Computed values

crystal  space group  case  theory  computed lowest direct bandgap [eV]  lab value
LaAlO3  I4/mcm  +3% biaxial strain in the (001) plane, other dimensions held  revTPSS  3.775  unstrained LaAlO3 (perovskite, R-3c): band gap = 5.6 eV